Simulation summary

At the rVV10 level, AlBAs2 (space group C2/m) shows a volume of 19 Å³/atom.
At the PBEsol level, WGe₂ (space group I4/mmm) shows a formation energy of 0.0 eV/atom.
According to PET-OMat-S (machine-learned potential), Ir2PtNiSi4 (space group Pm) has a shear modulus (Hill average) of 88.29 GPa, a Young's modulus (Hill average) of 229.8 GPa, a Poisson's ratio (Hill average) of 0.301, a longitudinal speed of sound in a polycrystal of 5.317 km/s, a transverse speed of sound in a polycrystal of 2.837 km/s and an elastic Debye temperature of 389.6 K.
According to PBE, LuTe (space group Fm3̄m) (keeping the LuSe lattice) has a mean distance to the nearest neighbour of 2.815 Å and a mean distance from the Te site to its 6 nearest neighbours of 2.815 Å.
According to r2SCAN, Mn (space group Fm-3m) has a density of states at the Fermi level of 1.327 states/eV per atom and a mean Fermi velocity of 4.328 10⁵ m/s.
According to vdW-DF-cx, Hf₅Zr₂N₇ (space group C2/m) (at 3 gigapascals) has a volume of 12 Å³/atom.
At the r2SCAN level, W₃MoGeSi₇ (space group Cm) (+1.2% isotropic strain within the (001) plane) shows a lattice constant a of 12.62 Å, a lattice constant b of 3.264 Å, a lattice constant c of 8.463 Å, a density of 9.130 g/cm³, a mean distance to the nearest neighbour of 2.591 Å and a shortest distance from W to its first shell of neighbours of 2.595 Å.
According to r2SCAN, MgZnMn3O8 (space group P63mc) has a magnetic moment of 0.7 μB/atom.
At the PBE level, TaNbV2O10 (space group Pm) (+1% biaxial strain in the (100) plane) shows a longest distance from V to its first shell of neighbours of 1.987 Å and a strain normal to the (100) plane of -0.270 %.
According to PBE, RbAu (space group Pm-3m) (+0.75% biaxial strain in the (001) plane) has a density of 6.287 g/cm³, a mean distance to the nearest neighbour of 3.646 Å, a shortest distance from Au to its first shell of neighbours of 3.646 Å, a longest distance from Au to its first shell of neighbours of 3.646 Å and a strain normal to the (001) plane of -0.484 %. Measurements on unstrained RbAu (CsCl type, Pm-3m) find a density of 6.78 g/cm³.
According to rev-vdW-DF2, AlB₃N₃P (space group Imm2) has a lattice constant a of 5.702 Å, a lattice constant b of 6.425 Å, a lattice constant c of 4.967 Å, a density of 2.417 g/cm³, a mean distance to the nearest neighbour of 1.551 Å and a shortest distance from N to its first shell of neighbours of 1.449 Å.
According to EAM (force field), PtPdNi₂ (space group P4mm) (remark: without LO-TO splitting) has a highest zone-center phonon of 271 cm-1.
At the PBE level, InGaAl₂O₆ (space group Cm) (uniaxially strained by -2% along [100]) shows a lattice constant a of 12.00 Å, a lattice constant b of 3.057 Å, a lattice constant c of 6.141 Å, a density of 5.111 g/cm³, a mean distance to the nearest neighbour of 1.891 Å and a shortest distance from Ga to its first shell of neighbours of 1.883 Å.
At the SevenNet-0 (machine-learned potential) level, BaSrHfZrO6 (space group P4/nmm) (+4.5% shear strain between [001] and [110]) shows an energy relative to the unstrained cell of 0.209 meV/atom and a shear stress of 3.505 GPa.
At the PBEsol level, perovskite SrTaNO₂ (space group I4/mcm) shows a volume of 13 Å³/atom.
According to PBE, Al4SbAs3 (space group P-43m) (remark: without LO-TO splitting) has a highest zone-center phonon of 376 cm-1.
According to PBEsol, TiBO₃ (space group R3̄c) (keeping the LuBO₃ lattice) has a mean distance to the nearest neighbour of 1.574 Å and a mean distance from the Ti site to its 6 nearest neighbours of 2.213 Å.
According to LDA, a sheet of Bi₂Te₃ has an ionization potential of 5.6 eV.
At the PET-OMat-S (machine-learned potential) level, A15 V₃Al (remark: without LO-TO splitting) shows a highest zone-center phonon of 343 cm-1.
At the PBEsol level, GdB₁₂ (space group Fm3̄m) (uniaxially strained by +1% along [110]) shows a magnetic moment of 0.5 μB/atom.
At the r2SCAN level, TaC (space group F-43m) (+6.75% shear strain between [001] and [110]) shows a lowest optical phonon at the zone centre (negative if imaginary) of 617.6 cm⁻¹.
According to LDA, MoNbAl6 (space group C2/m) has a density of 4.882 g/cm³, a mean distance to the nearest neighbour of 2.655 Å, a lattice constant a of 9.181 Å, a lattice constant b of 3.811 Å, a lattice constant c of 7.466 Å and a β of the conventional cell of 114.0 °.
At the r2SCAN level, HfTi₅N₆ (space group P1̄) (-2.4% isotropic strain within the (100) plane) shows a density of states within about 0.4 eV of the Fermi level of 0.375 states/eV per atom, an energy relative to the unstrained cell of 25.75 meV/atom and a mean in-plane stress, positive in tension of -18.78 GPa.
According to mBJ, Sc₂O₂Se (space group I4/mmm) (at 10 gigapascals) has a hole mass (harmonic mean over directions) of 0.521 m_e.